Computed values

According to DFT (PBE), LiBa2InO4 [Fddd] has a calculated direct band gap of 2.46 eV. At the r²SCAN+U+rVV10 level, MnV3(OH)12 [P1] shows a density of 3.23 g/cm³ and an energy above the lowest-energy combination of other phases of 22 meV atom⁻¹.